Computed values

At the r2SCAN level, ThCd3 [No. 221] shows an average volume per atom of 25.7 Å^3/atom.
According to PBEsol, Ca2PdPt2 [No. 71] has a calculated bandgap of 0.00 eV.
According to r2SCAN, at 0 K, by one route, Li2FeInO4 [Pm] has a spontaneous polarisation of 79.4 μC/cm2.
At the r2SCAN level, strontium zinc tungstate [No. 87] shows a calculated bandgap of 3.41 eV.
According to r2SCAN, Rb2KTiOF5 [No. 79] has a heat of formation of -3.29 eV atom⁻¹.
According to PBE, V2RuIr [I4/mmm] has a net magnetization of 0.00 μB per atom.
According to r2SCAN, La2DyAl [No. 139] (no spin) has a mass per unit volume of 6.58 g/cm^3 and a D(EF) of 1.032 per eV per atom.
According to r2SCAN+rVV10, Ba2TiSnO6 [Amm2] has a mass per unit volume of 6.62 g/cm^3, an energy relative to competing phases of 2 meV atom⁻¹ and a cohesive energy of 5.99 eV atom⁻¹.
At the HSE06 level, Ba2LaBiO6 [C2/m] shows an average volume per atom of 16.9 Å^3/atom.
According to r2SCAN, Zn2ScSbO6 [No. 146] (remark: without LO-TO splitting) has a top zone-centre optical mode of 720 cm-1.
According to r2SCAN, Na2Mg(PO4)F [No. 60] has a heat of formation of -2.79 eV atom⁻¹.
According to r2SCAN, of the electrons alone, at long wavelengths, beta-diboron trioxide [No. 36] has a refractive index (RI) of 1.700 and a linear birefringence of 0.030. Experimentally, B2O3 (amorphous) has a refractive index of 1.485 (at 589 nm). Experimentally, B2O3 (hexagonal, P3121) has a size of the birefringence of 0.033.
According to anisotropic Eliashberg theory in PBEsol, BaCu2 [No. 191] has a critical temperature within the anisotropic Migdal–Eliashberg formalism of 0.0 K.
According to r2SCAN, SnGeSi2 [No. 122] has a net magnetization of 0.00 μB per atom.
According to the Bethe-Salpeter equation (on r2SCAN's bands), GaAlP2S8 [No. 16] has a total oscillator strength f_tot of the first bright exciton of 0.15 per nm³, a singlet–triplet energy gap ΔEST of 297.4 meV, a polarization-maximized oscillator strength of the lowest bright excitonic transition of 0.4 per nm³, a lowest singlet exciton binding energy from the Bethe–Salpeter equation of 1.211 eV and an energy of the first bright exciton relative to the lowest singlet exciton of 1011 meV.
According to r2SCAN, NiAgSn2 [P-3m1] has a net magnetization of 0.00 μB per atom.